Calculated properties

PtNiPd₄Ru₂Ge₄ in No. 121 / GGA-PBEsol / D(E) averaged from about 0.4 eV below to about 0.4 eV above EF 0.762 states/eV per atom / arithmetic mean of the Voigt and Reuss shear moduli 33.67 GPa / Hill-averaged Young's modulus 95.09 GPa / highest zone-center phonon frequency of the computed cell 302.8 cm-1 / ν (Hill average) 0.412 / polycrystalline longitudinal sound velocity 4.530 km s⁻¹
CdBaPH in No. 186 / rev-vdW-DF2 (remark: without LO-TO splitting) / highest-frequency Γ mode without LO–TO splitting 1160 cm-1
Cd₂BaC₃N₆ in No. 12 / r²SCAN / computed bandgap energy 2.86 eV
CuZrTi₄ in No. 123 / rev-vdW-DF2 / D(E) averaged from about 0.2 eV below to about 0.2 eV above EF 1.080 states/eV per atom
SiGe₃N₄O₂ in No. 1 / r²SCAN / low-frequency dielectric constant 7.4
PbGaFe in No. 216 / vdW-DF-cx (remark: not the ground state) / V/N 19.8 Å3/atom
Si3C in P63mc / LDA / E_form 0.29 eV per atom
WNa₃O₃F₃ in No. 146, uniaxial [0001] strain of +2.4% / GGA-PBEsol / V/N 13.5 Å3/atom